{"formula": "Mo", "sg": "Im-3m", "case": "Al-Ti complex formed by replacing two Mo atoms with one Al and one Ti, 108 sites, pair separation 5.23 Å, site-to-site distance 5.23 Å, zero shared host neighbours", "xc": "r²SCAN", "shortest Ti-Mo interatomic distance [angstrom]": 2.74, "distance of the titanium atom from its nominal lattice position [angstrom]": 0.00}